DFT results

SCAN predicts that PbSnCaSrO6 [#82] (remark: doubtful: it includes the strain energy of another functional's geometry) has an E_mix (ref. SrCaSn2O6 and SrCaPb2O6, both I-42m) of 5.730 meV atom⁻¹.